## a-GaZnO (Ga:Zn = 1:1), O atom (bonded to 2 Ga and 1 Zn at 1.84 to 2.12 Å), pristine structure from quench run 2
DFT-r2SCAN results
remark: such values missed their lab check; a learned potential made the glass
¹⁷O quadrupolar coupling constant C_Q: 5.78 MHz
electric-field-gradient (EFG) asymmetry η: 0.55

## reaction Al(hfac)* → Al* + hfac* on Ru(0001), hfac: hexafluoroacetylacetonate
RPBE//rev-vdW-DF2 results
intrinsic activation energy of the surface step, from the adsorbed reactant: 1.43 eV

## amorphous SiO2 with 4.1 OH per nm², reaction O-H* + Ru(EtCp)(dmpd) → O-Ru(EtCp)* + Hdmpd (Ru(EtCp)(dmpd) = (2,4-dimethylpentadienyl)(ethylcyclopentadienyl)ruthenium) at a full inhibitor layer of (dimethylamino)trimethylsilane (bound by SiMe3(NMe2) + H* → SiC3H9* + C2H7N; 2.8 per nm²), 1.45 nm² cell
rev-vdW-DF2//r2SCAN+rVV10 results
remark: not checked against measurements; from a constrained structure, not a true saddle; one patch of a glass that a learned potential made; the slab has a lower form
E$_{TS}$ relative to the separated reactants: 2.35 eV
activation barrier relative to the adsorbed state: 2.82 eV
shift of the transition-state energy by the inhibitor, inhibited less uninhibited surface, each at its best site: 2.85 eV

## the aqueous equilibrium [Sb(OH)3] + Cl⁻ + H⁺ ⇌ [SbCl(OH)2] + H2O
r2SCAN-D4/SMD//B3LYP-D4 with 12 explicit outer waters results
remark: not checked against measurements, and ωB97M-V/SMD's mean absolute error on binding constants is 1.8 log units
log10 equilibrium constant (25 °C): -2.3

## low-density amorphous InGaZnO$_{4}$ (5.24 g/cm³), O atom (bonded to 3 In and 1 Zn; 2.71 Å from the defect) at an O vacancy (charge 0; the missing O was bonded to 2 In and 2 Zn; nearest metals In at 1.8 Å, In at 2.2 Å, Zn at 2.5 Å and Zn at 2.6 Å)
LAK on r2SCAN geometries results
remark: such values missed their lab check; a learned potential made the glass
¹⁷O quadrupolar coupling constant C_Q: -1.64 MHz

## gas-phase reaction Sn(iPr)(NMe2)3 + NH3 → Sn(NH2)(NMe2)3 + C3H8
ωB97M-V//PBE0-D3(BJ) results
remark: not checked against measurements; the barrier from the reactants' complex may be much higher
one-step activation enthalpy at 298 K relative to the separated reactants: 168.7 kJ/mol
Gibbs free energy of activation at 298 K and 1 bar (one step, relative to separated reactants): 216 kJ/mol
Gibbs free energy of activation at 500 K and 1 bar (one step, relative to separated reactants): 246 kJ/mol
Gibbs free energy of activation at 700 K and 1 bar (one step, relative to separated reactants): 275 kJ/mol

## gaseous CH3SiCl(CH3)SiCl2CH3
ωB97X-D3(BJ) results
dipole moment μ: 1.91 D

## near-interfacial V_Si center in a Si$_{4}$O$_{5}$N$_{2}$-on-Si(001) stack, site with 4 bonded Si neighbours, 5.0 Å into Si from interface 2
DFT-HSE06 results
remark: one site in one model; the defect moves or rebonds away from this site
total spin moment in charge state -1: 1 μ_B
closest Si–Si distance across the vacancy at charge -1: 2.34 angstrom
highest Hirshfeld atomic spin density, on Si, q = -1: 0.23 μ_B